Computed values

According to HSE, a Si atom (bonded to 2 H at 1.48 to 1.50 Å and 2 Si at 2.33 to 2.34 Å; bonded to the added H; 0.1 Å into the Si from the interface) at interstitial H (charge -1; 1.3 Å into the amorphous SiO2 from the interface) in a stack of SiO₂/Si(110) interface (remark: one small model of the interface) has a silicon partial atomic charge (IAO scheme, ground state) of 0.14 e.
At the RPBE on r2SCAN+rVV10 geometries level, lone Ta adatom on a suspended 1H-MoS₂ sheet, one layer thick, strained 6% in biaxial tension, with two nearest S vacancies on opposite surfaces (remark: not checked against measurements; leaving the opening costs more) shows a penetration barrier through the sheet from the landing site of 1.46 eV.
According to ωB97M-V//ωB97X-D3(BJ), gaseous Mn(NH2)(CO)3 (name: amidotricarbonylmanganese) (remark: a ground state's spin is unsure) has an E(cation, optimized) − E(cation, neutral geometry) of -1.39 eV.
At the transition-state theory on r2SCAN+rVV10 level, the reaction Ge-O + HCl → Ge-Cl + H-O of one molecule with one Ge-O bond in GeO₂ (amorphous) (at one 1.74 Å bond picked as typical, with the attacked Ge bonded to 4 O, and the leaving O to 2 Ge at an angle of 126° to the bond) (remark: not checked against measurements; a learned potential made the glass; may be several orders of magnitude too high; the highest of 2 saddles; rough, as the saddle's unstable mode wasn't resolved; the attacked bond doesn't fully break; no tunnelling or back reaction) shows a log10 of the rate constant in s⁻¹ from the pre-reaction complex at 25 °C of -2.9 and a log₁₀ k_eff (effective rate per bond in s⁻¹, equilibrium with 1 bar gas, 25 °C) of -7.5.
According to r2SCAN+rVV10//rev-vdW-DF2, the reaction Al(CH3)* → Al* + CH3* on Al-terminated Al3Ti(110) precovered with 5.7 Al(CH3) per nm² (1.4 nm² cell) (remark: the same calculation in rev-vdW-DF2 missed its lab check on clean surfaces' barriers; the layer rearranges into a lower form than its reference; the layer has a lower arrangement that the search missed; the barrier may be too high, as the path starts above the reactants' lowest state; the saddle has no imaginary mode on a rigid slab; the search may have missed a lower arrangement of the layer) has an activation energy of the reverse reaction from the separately adsorbed products of 0.83 eV.
According to r²SCAN, a Ga atom (bonded to 5 O; 3.39 Å from the defect) at an O vacancy (charge +2; the missing O was bonded to 2 Ga and 1 Zn; nearest metals Ga at 2.1 Å, Ga at 2.4 Å, Ga at 2.8 Å, Ga at 3.0 Å and Zn at 3.2 Å) in amorphous In-Ga-Zn oxide (In:Ga:Zn = 1:4:1) (remark: such values missed their lab check; a learned potential made the glass) has a ⁷¹Ga QCC (C_Q) of -9.2 MHz and an asymmetry η_Q of the quadrupole coupling tensor of 0.71.
According to r2SCAN ΔSCF on r2SCAN+rVV10 geometries, a surface Hf atom (bonded to 6 O, and to O of the adsorbate; 3.3 Å below the adsorbate-free surface's top heavy atom; one of 2 alike) beside intact adsorbed Ti(OMe)4 on OH-terminated amorphous HfO₂ (6.7 OH nm⁻²) (coverage 0.84 per nm²) (remark: its lab check passed, but had no case like this; one small patch, and a learned potential made the glass; its calibration, in a metal, may not carry over; a bond of the surface opens; less sure for a transition metal in a compound) has a Hf 4f7/2 binding energy (referenced to the vacuum level of the adsorbate-free surface, calibrated to one measured line) of 20.51 eV.
According to rev-vdW-DF2 on r2SCAN+rVV10 geometries, the reaction As-Se + HCl → As-Cl + H-Se of one molecule with one As-Se bond in As₂Se₃ (amorphous) (at one 2.41 Å bond picked as typical, with the attacked As bonded to 3 Se, and the leaving Se to 2 As at an angle of 93° to the bond) (remark: barely checked against measurements; a learned potential made the glass; probably about 0.2 eV too low, to judge by coupled cluster on molecules; the highest of 2 saddles; next to no barrier is left with zero-point energy) has a barrier height from the molecule's lowest-energy configuration adjacent to the bond of -0.02 eV.
At the ωB97M-V/SMD//B3LYP-D4 level, the aqueous-phase reaction in which peroxyacetic acid oxidizes the Si–H bond of the silicon model cluster SiH(SiH₃)(OH)–H (3 further explicit waters, etchant at 1 mol/L, multistep oxidation) (remark: this method missed its lab check) shows an electronic energy of the product complex relative to the isolated reactants of -489.9 kJ mol⁻¹.
At the r²SCAN level, an O atom (neighbours Ga at 1.83 Å (which has 4 O), Ga at 1.87 Å (4 O), Zn at 1.93 Å (4 O)) in amorphous phase of In-Ga-Zn-O with 1:2:1 cation stoichiometry (defect-free, quenched sample 7) (remark: not checked against measurements; a learned potential made the glass) shows an initial-state O 1s core-level binding energy shift relative to the O average in the defect-free film of 0.74 eV.
At the DD-RSH-CAM level, Br replacing F (Br_F) in tetragonal MgF₂ (remark: a charge may not be stable) shows an emission linewidth at 300 K for electron capture by the +1 charge state of 0.79 eV.
At the rev-vdW-DF2 level, the band of the Si-O stretch of O bonded to Hf and Si (mixed with the Hf-O stretch of O bonded to Hf and Si; one mode per cell) at the reacting site before the step O-HfCl3* + Me2NNH2 → O-HfCl2(NHNMe2)* + HCl (earlier: HfCl4 binds at O-H and loses Cl as HCl) on α-cristobalite SiO2(101) with 4.9 single silanols per nm² (1.6 nm² cell) shows an average bond length for the stretching mode of 1.631 Å.
According to BEEF-vdW on rev-vdW-DF2 geometries, an ordered monolayer of the alkyne C8H6 (R-C≡CH → RCC* + ½ H2, R = phenyl) on clean copper (100) surface (3.94 molecules per nm², 2 per cell) (remark: this kind of calculation missed its lab check; such changes were mostly too negative) has a work function change upon coating of -1.22 eV.
According to rev-vdW-DF2, Ti(cyclo[CCHCHCHCH])(CH3)2Cp adsorbed on Si/Ti-terminated C54-TiSi2(131) (axes a < b < c) (remark: an adsorbate's ring lies on the surface, and has nearly left its metal) has a Bader charge on the adsorbate (net) of -0.62 e, a work function change upon adsorption at one adsorbate per 1.84 nm² of -0.20 eV and a highest harmonic wavenumber of the adsorbate of 3170 cm^-1.
According to r2SCAN ΔSCF on HSE06 geometries, a Ga atom (bonded to 5 O at 1.80 to 2.19 Å; 4.1 Å from the defect's centre; 0.9 Å into the amorphous InGaZnO4 from the interface) at C on O's site with added H (charge +7; 4.5 Å into the amorphous InGaZnO4 from the interface) in a stack of amorphous SiO₂/amorphous InGaZnO₄ heterostructure (remark: atoms' shifts narrowly missed their lab check; one small model of the interface; includes a wider rearrangement of the stack; an unsure alignment; atoms move off their sites) has a Ga 2p binding energy shift relative to the average inside the defect-free amorphous InGaZnO₄ of 1.62 eV.
At the r2SCAN+rVV10 level, the etch step (*C)Si(OH)3 + H2O(g) + H2O(g) → *CH + H2O(g) + Si(OH)4(g) (H2O breaking the last Si-C back bond, with a second H2O as the proton's relay; once the site has reacted with 2 H2O) on 4H-SiC(0001), with one H on each top Si atom (0.98 nm² cell) (remark: on the hexagonally stacked one of this polytype's two terraces) shows a zero-point vibrational energy (ZPVE) correction to the coadsorption energy of the two unreacted molecules of 0.20 eV.
According to HSE06-D3(BJ)//r2SCAN+rVV10, the reaction N-AlMeCl* + H → N-AlMe* + HCl (ligand's removal by a hydrogen atom; following N-H* + AlMe2Cl → N-AlMeCl* + CH4; the grafted Al is bonded to one N and one NH2 of the surface) on AlN(10-10), with one NH2 on each top Al and one H on each top N (0.93 nm² cell) (remark: not checked against measurements; a lower path may exist; no saddle was found) has a transition-state energy above the adsorbed reactants of 1.39 eV.
At the CCSD(T)//ωB97X-D3(BJ) level, the homogeneous gas-phase protolytic reaction between SiH₃N(CH₃)₂ and (CH₃)₂NNH₂ producing SiH₃NHN(CH₃)₂ and HN(CH₃)₂ shows an enthalpy of reaction at 298 K of -1.2 kJ mol⁻¹.
At the GGA-PBEsol level, the band of the bend of OH bonded to two Al (the 2nd highest in wavenumber of 3 such; one mode per cell) at the reacting site before the step Ru(dmbd)(CO)3 → Ru(dmbd)(CO)2* + CO (dmbd = 2,3-dimethylbutadiene) on hydroxylated α-Al2O3(0001), with 15.3 bridging OH per nm² (1.4 nm² cell) (remark: not checked against measurements; less sure, as it couples to atoms that were held; rough, from few k-points) shows an infrared intensity per cell, sum of the two in-plane polarizations of 22 km/mol.
At the r2SCAN-D4/SMD//B3LYP-D4 level, Si-N bond breaking by acid hydrolysis (H₃O⁺, aqueous) in the Si(OH)₃-N(CH₃)SiH₃ cluster model of SiCN (3 further explicit waters, etchant at 1 mol/L, associative path) (remark: this method missed its lab check; the change with temperature is unreliable; ωB97M-V's Si-N barriers are far below those from measured etch rates) shows a log₁₀(k_TST/s⁻¹) per bond (80 °C, [etchant] = 1 M) of 6.6 and a log₁₀(k_TST/s⁻¹) per bond (160 °C, [etchant] = 1 M) of 5.9.
According to optB88-vdW on rev-vdW-DF2 geometries, an ordered monolayer of the silanetriol C12H28O3Si (O-H* + R-Si(OH)3 → O-Si(OH)2R* + H2O, R = dodecyl) on hydroxylated rutile SnO2(110), with 4.7 terminal OH and 4.7 bridging OH per nm² (4.66 molecules per nm², 2 per cell) (remark: this kind of calculation missed its lab check; sensitive to the slab's thickness; such changes were mostly too negative; the silanes aren't cross-linked; includes a rearrangement of the surface) has a ΔWF upon coating (vacuum-level offset, band bending not included) of 0.08 eV.
At the HSE level, an oxygen vacancy close to the interface between amorphous SiO₂ and (2̄01) β-Ga₂O₃ (3.0 Å into the β-Ga2O3 from interface 2, at a site bonded to 4 Ga) (remark: one site in one model) shows a total spin moment in charge state +2 of 0.00 μ_B and a minimum gallium–gallium separation across the vacancy in the +2 charge state of 3.26 Å.
At the HSE level, the complex formed by a Si antisite on the Hf site and Al replacing Si (Si_Hf–Al_Si) in zircon-type HfSiO₄ (in its lowest form at each charge) (remark: the supercell may bias an open shell's anisotropy; not checked against measurements) shows a thermodynamic transition level ε(-1/-2) relative to the valence band maximum at a hydrostatic volumetric strain of -1.5% of 5.817 eV, a thermodynamic transition level ε(-1/-2) relative to the valence band maximum at a hydrostatic volumetric strain of +1.5% of 5.312 eV, a thermodynamic transition level ε(-1/-2) relative to the valence band maximum under -2% biaxial strain in the (001) plane of 6.296 eV, a thermodynamic transition level ε(-1/-2) relative to the valence band maximum under +2% biaxial strain in the (001) plane of 4.840 eV, a defect level E(-1/-2) − E_v in the most stable orientation, uniaxially stressed along [100] to -1% strain of 5.731 eV and a defect level E(-1/-2) − E_v in the most stable orientation, uniaxially stressed along [100] to +1% strain of 5.413 eV.
At the LAK on r2SCAN geometries level, bulk SiGe (F-43m) in which V substitutes for 6.25% of the Ge (N_V = 1.5×10²¹ cm⁻³) (ordered alloy, periodic array of neutral dopants, at the undoped r2SCAN lattice, no spin-orbit coupling) (remark: not checked against measurements) shows a depth of E_F below the valence-band edge for rigid undoped-host bands with the same hole count of 0.442 eV and a g(E_F) of the undoped host in the rigid-band model at equal hole concentration of 5.6e+21 per eV per cm³.
At the optB86b-vdW on r2SCAN geometries level, Os on Mo's site in Mo3Si (Pm-3n) (remark: not checked against measurements) shows a heat of solution of osmium (references: bulk Os and bulk Mo) of 0.90 eV.
At the r2SCAN+rVV10 level, the band of the rock of CH3 bonded to Si (the highest in wavenumber of 3 such; 3 modes per cell) at the reacting site after the step O-H* + SiMe3(NMe2) → O-SiMe3* + HNMe2 on β-Si₃N₄(0001) (OH: 6.0 nm⁻², NH: 6.0 nm⁻²) (1.5 nm² cell) (remark: such values missed their lab check in r2SCAN+rVV10; the product may have lower forms) shows an intensity-weighted harmonic frequency ΣI_iω_i/ΣI_i of 861 cm^-1 and a harmonic wavenumber ν̃ of the deuterated analogue (D instead of H) of 751 cm^-1.
According to r2SCAN+rVV10//rev-vdW-DF2, Al(CH3)3 adsorbed on Al/Rh-terminated RhAl(110) precovered with 3.0 PF3 per nm² (1.01 nm² cell) (remark: a rough estimate, and no saddle) has an E_pen through the adlayer (relative to the gas phase) of 0.07 eV.
According to r2SCAN-D4//ωB97X-D3(BJ) (ωB97X-V for some structures), the gas-phase ligand exchange RuOF4 + Zn(C2H5)2 → RuO(C2H5)F3 + Zn(C2H5)F (remark: not checked against measurements; a lower saddle may exist) has an enthalpy barrier at 298 K with respect to the free reactants on the singlet potential energy surface of -35.5 kJ mol⁻¹.
At the RPBE//rev-vdW-DF2 level, the reaction Rh(EtCp)(cod)* → Rh(cyclo[C(CHCH3)CHCHCHCH])(cod)* + H* on Rh(211) precovered with 7.9 O per nm² (1.78 nm² cell, cod: 1,5-cyclooctadiene) (remark: the barrier may be too high, as the path starts above the reactants' lowest state; the surface itself rearranges; the layer rearranges into a higher form than its reference, and a lower one may exist; it binds differently on the clean surface) shows a change in transition-state energy from the clean surface, with both energies relative to the gas of 0.79 eV.
According to PBEsol on HSE06 geometries, the complex formed by an interstitial H atom and Y replacing Ti (Hᵢ–Y_Ti) in anatase TiO₂ (charge +1, spin 1/2, about Cs symmetry, nucleus: H with 1 O at 0.97 Å, part of the defect, 4.98 Å from the atom with the most spin) (remark: a lower, rearranged state exists) has an isotropic ¹H HFCC a_iso of -0.03 MHz, an axial component b of the ¹H hyperfine tensor (with A∥ = a + 2b) of 0.49 MHz and a spin density integrated over the atom's Voronoi cell of 0.000 electrons.
According to r²SCAN, Ru on Al's site in GaAl3P4 (P-43m) (an ordered alloy) (remark: this charge state isn't settled) has a net atomic charge of Ru from Bader analysis, defect charge state -1 of 0.18 e.
At the r²SCAN level, the V_Ga defect at the 30° Shockley partial with Ga core in gallium antimonide GaSb (F4̄3m) (Burgers vector 1/6⟨112⟩, line along ⟨110⟩, glide plane (111), core structure: glide set, with its core atoms paired along the line, one defect per 17.3 Å of line) (remark: this method missed its lab check in Si; includes the potential of a charged line, which depends on the cell) shows a defect–dislocation binding energy at midgap E_F, q = -1 at the core and q = -3 in the bulk, positive for attraction of 0.98 eV and a dislocation binding energy of the defect with charge -1, positive if attractive of 0.97 eV.